{"compound": "B2 AlOs", "method": "optB88-vdW", "cell volume per atom [Å3/atom]": 13.8}
{"compound": "InNSr", "space_group": "P4/nmm", "method": "SevenNet-0 (machine-learned potential)", "cell volume per atom [Å3/atom]": 21.3}
{"compound": "HfNZr", "space_group": "P2/m", "method": "PET-OMAD-S (machine-learned potential)", "cell volume per atom [Å3/atom]": 15.5}
{"compound": "Ni2PdSc3", "space_group": "P4/mmm", "method": "r²SCAN", "cell volume per atom [Å3/atom]": 16.3}